Simulation summary

RuCl2(CO) adsorbed on O-precovered Ru(0001) with 9.8 O atoms per nm², slab cell with a surface area of 1.02 nm²
functional: rev-vdW-DF2
remark: the layer rearranges into a higher form than its reference, and a lower one may exist
shortest Ru_ads–Ru_surf distance: 2.50 Å
closest Cl(ads)–Ru(surf) contact: 2.43 Å
intra-adsorbate Ru–C bond length: 1.85 Å
intra-adsorbate C–O bond length: 1.15 Å
maximum Ru-Cl bond length within the adsorbate: 2.36 Å